DFT results

* L12 Pt3Ag, +1% [110] uniaxial strain: MN12-L average vF 4.457 10⁵ m/s
* Pd3Cu (space group Pm-3m): DFT (r2SCAN) (remark: doubtful) average vF 3.343 10⁵ m/s
* BaIrNiCu (space group R3m), +0.8% biaxial strain in the (0001) plane: DFT (r2SCAN) (remark: doubtful) average vF 2.931 10⁵ m/s
* Au1 Ru1 Sc1 Zr1 (space group P4mm, no. 99): DFT (LDA) (remark: doubtful) average vF 3.801 10⁵ m/s
* Nb2 Sc1 Si1 (space group P4/mmm, no. 123): BEEF-vdW (remark: doubtful) average vF 2.877 10⁵ m/s
* Ba2GaAl (space group R3m), +4.5% biaxial strain in the (0001) plane: SCAN (remark: doubtful) average vF 2.521 10⁵ m/s
* CaZn2Sn (space group Fm-3m): BEEF-vdW (remark: doubtful) average vF 6.231 10⁵ m/s
* Ga1 In1 Pt2 (space group P4/mmm, no. 123): r2SCAN+SOC (remark: doubtful) average vF 7.254 10⁵ m/s
* Ba1 Se2 Te1 (space group P4mm, no. 99), under biaxial strain of +2% in the (001) plane: HSE03 average vF 4.308 10⁵ m/s
* Pd1 Pt3 (space group Pm-3m, no. 221): r2SCAN+SOC (remark: doubtful) average vF 2.910 10⁵ m/s
* Y2InSi (space group Amm2): optB88-vdW (remark: doubtful) average vF 3.257 10⁵ m/s
* Ti1 Zr1 (space group Pmma, no. 51): MS1 (remark: doubtful) average vF 2.859 10⁵ m/s
* Au1 Ge2 Zr1 (space group P4/mmm, no. 123): hybrid DFT (HSE06) (remark: doubtful) average vF 7.111 10⁵ m/s
* Ag2 Sr1 Y1 (space group P4/mmm, no. 123), lattice parameters set to SrCaAg2 values: DFT (PBEsol) average vF 4.272 10⁵ m/s, isotropically averaged Drude plasma energy 4.611 eV, intraband plasma frequency ωp (E ∥ ab) 4.734 eV, c-axis unscreened plasma energy 4.354 eV, orientation-averaged ρλ product 11.66 10⁻¹⁶ Ω m², bulk resistivity × MFP, basal plane 11.23 10⁻¹⁶ Ω m²
* Ag1 Nb1 (space group P4/nmm, no. 129): hybrid DFT (HSE06) (remark: doubtful) average vF 5.359 10⁵ m/s
* Ir1 Ru1 Sc1 Zr1 (space group F-43m, no. 216): mBEEF (remark: doubtful) average vF 3.723 10⁵ m/s
* NbRuNiCu (space group Pmmm): DFT (LDA) average vF 3.826 10⁵ m/s
* Ba2IrCu (space group R3m), +1.5% biaxial strain in the (0001) plane, other dimensions held: DFT (r2SCAN) (remark: doubtful) average vF 2.650 10⁵ m/s
* half-Heusler MgCuSb (space group F-43m, no. 216): LDA (VWN) (remark: doubtful) average vF 6.751 10⁵ m/s
* C2 Co1 Lu1 (space group Amm2, no. 38), applied [001]–[010] shear of +0.75%: hybrid DFT (HSE06) (remark: doubtful) average vF 2.608 10⁵ m/s
* Sr2CaAu (space group P4mm): PBEsol+D3(BJ) (remark: doubtful) average vF 3.397 10⁵ m/s
* BaRuAs2 (space group R-3m): r2SCAN+SOC (remark: doubtful) average vF 3.103 10⁵ m/s
* Ni1 Ru1 W2 (space group Pmm2, no. 25), +1% [001] uniaxial strain: DFT (PBEsol) average vF 3.517 10⁵ m/s, strain energy per atom 1.427 meV per atom, uniaxial stress (tension positive) 3.385 GPa
* TiRuNiZn (space group Pmmm), on the lattice of ScRuNiZn: rSCAN average vF 3.397 10⁵ m/s, largest local magnetic moment (spin contribution) 0.000 Bohr magnetons
* As1 Sb1 Sr1 (space group P3m1, no. 156): DFT (PBEsol) (remark: doubtful) average vF 6.194 10⁵ m/s, c-axis unscreened plasma energy 0.999 eV, ρ0 × λ (∥ c) 275.9 10⁻¹⁶ Ω m²
* La1 Sc3 (space group Cmmm, no. 65): DFT (LDA) (remark: doubtful) average vF 2.053 10⁵ m/s
* Ga1 Mo1 Ta2 (space group P4/mmm, no. 123): r2SCAN+SOC (remark: doubtful) average vF 3.598 10⁵ m/s
* Pd1 V1 (space group P4/nmm, no. 129): DFT (LDA) (remark: doubtful) average vF 2.430 10⁵ m/s
* Nb1 Rh1 Ta1 Ti1 (space group F-43m, no. 216), lattice parameters set to TiTaMoRh values: rSCAN (remark: doubtful) average vF 3.170 10⁵ m/s
* La1 Ru1 (space group P6_3/mmc, no. 194): DFT (r2SCAN) average vF 6.292 10⁵ m/s, isotropically averaged Drude plasma energy 5.047 eV, intraband plasma frequency ωp (E ∥ ab) 3.154 eV, c-axis unscreened plasma energy 7.517 eV, orientation-averaged ρλ product 15.53 10⁻¹⁶ Ω m², bulk resistivity × MFP, basal plane 30.59 10⁻¹⁶ Ω m²
* Ca3 Zn1 (space group Pm-3m, no. 221): HISS (remark: doubtful) average vF 4.915 10⁵ m/s
* Ti1 W3 (space group Fm-3m, no. 225): DFT (r2SCAN) average vF 5.868 10⁵ m/s, isotropically averaged Drude plasma energy 7.463 eV, orientation-averaged ρλ product 6.338 10⁻¹⁶ Ω m²